First-principles data

HISS predicts that Co on Hf's site in monoclinic HfO2 in P21/c (net spin 3 μB at charge +2 and 2 μB at charge +1, in a metastable form at charge +2) (remark: the same atoms are lower as another defect; the spin is unsure; such values missed their lab check) has an E_em for electron capture at q = +2 (vertical, if radiative) of 4.47 eV.
DD-r2SCAN gives a substitutional In impurity paired with a substitutional B impurity in diamond cubic Si in Fd-3m, cubic (spin magnetic moments of 0 and 1 μB in charge states 0 and -1, respectively) (remark: the spin is unsure; such values missed their lab check) an E_em for electron capture at q = 0 (vertical, if radiative) of 0.82 eV, a vertical photoionisation energy for electron release from charge state -1 of 1.01 eV, a vertical luminescence energy for valence-band hole capture, initial defect charge -1 of 0.13 eV and an E_opt (vertical), hole photoionization to the valence band from charge 0 of 0.32 eV.
HSE predicts that an In-site vacancy in bixbyite In2O3 (In sublattice position coordinated by 6 O atoms, mean separation 2.19 Å, total spin magnetization 2 μB (charge state +1), 1 μB (charge state 0)) (remark: the same atoms are lower as another defect; such energies were too low in their lab check) has an E_em for electron capture at q = +1 (vertical, if radiative) of 0.67 eV and a vertical photoionisation energy for electron release from charge state 0 of 2.58 eV.
r²SCAN predicts that the C interstitial in β-Ga2O3 in C2/m, monoclinic (spin magnetic moments of 0 and 1 μB in charge states +2 and +1, respectively) (remark: one charge is never the lowest (negative U); the host also self-traps holes; such energies were too low in their lab check) has a vertical luminescence energy for valence-band hole capture, initial defect charge +1 of 1.39 eV.
HSE predicts that a Mn substitutional on Si in 4H-SiC (at a cubic (k) Si lattice site, total spin moment 3 μB in the 0 charge state and 4 μB in the -1 charge state) (remark: such energies were too low in their lab check) has an E_em for electron capture at q = 0 (vertical, if radiative) of 1.26 eV, a vertical photoionisation energy for electron release from charge state -1 of 1.96 eV, a vertical luminescence energy for valence-band hole capture, initial defect charge -1 of 1.18 eV and an E_opt (vertical), hole photoionization to the valence band from charge 0 of 1.88 eV.
r²SCAN gives a silicon–oxygen divacancy in α-quartz SiO2 in P3_221, trigonal (spin magnetic moments of 1 and 0 μB in charge states -1 and -2, respectively) (remark: it has rearranged away from the named sites; such energies were too low in their lab check) an E_em for electron capture at q = -1 (vertical, if radiative) of 2.20 eV, a vertical photoionisation energy for electron release from charge state -2 of 4.62 eV, a vertical luminescence energy for valence-band hole capture, initial defect charge -2 of 1.98 eV and an E_opt (vertical), hole photoionization to the valence band from charge -1 of 4.40 eV.
DD-r2SCAN gives interstitial H in Si2N2O in Cmc21 (net spin 1 μB at charge 0 and 0 μB at charge -1) (remark: one charge is never the lowest (negative U); such values missed their lab check) an E_em for electron capture at q = 0 (vertical, if radiative) of 1.47 eV, a vertical photoionisation energy for electron release from charge state -1 of 6.42 eV, a vertical luminescence energy for valence-band hole capture, initial defect charge -1 of 1.62 eV and an E_opt (vertical), hole photoionization to the valence band from charge 0 of 6.58 eV.
HSE gives a Mo substitutional on Ga in wurtzite GaN in P6_3mc, hexagonal (spin magnetic moments of 0 and 1 μB in charge states +3 and +2, respectively) (remark: such energies were too low in their lab check) an E_em for electron capture at q = +3 (vertical, if radiative) of 1.73 eV, a vertical photoionisation energy for electron release from charge state +2 of 2.99 eV, a vertical luminescence energy for valence-band hole capture, initial defect charge +2 of 0.23 eV and an E_opt (vertical), hole photoionization to the valence band from charge +3 of 1.48 eV.
HSE predicts that Se on O's site in α-Al2O3 in R-3c (net spin 0 μB at charge +6 and 1 μB at charge +5) (remark: it has rearranged away from the named sites; an unsure charge correction; such energies were too low in their lab check) has an E_em for electron capture at q = +6 (vertical, if radiative) of 5.50 eV and an E_opt (vertical), hole photoionization to the valence band from charge +6 of 2.61 eV.
HISS predicts that a P substitutional on N in beta-Si3N4 in P6_3/m, hexagonal (3-fold Si-coordinated N site, mean distance 1.73 Å, total magnetic moment 1 μB for q = +1 and 0 μB for q = 0, metastable configuration for q = 0) (remark: one charge is never the lowest (negative U); such values missed their lab check) has an E_em for electron capture at q = +1 (vertical, if radiative) of 3.28 eV, a vertical photoionisation energy for electron release from charge state 0 of 4.92 eV, a vertical luminescence energy for valence-band hole capture, initial defect charge 0 of 1.71 eV and an E_opt (vertical), hole photoionization to the valence band from charge +1 of 3.34 eV.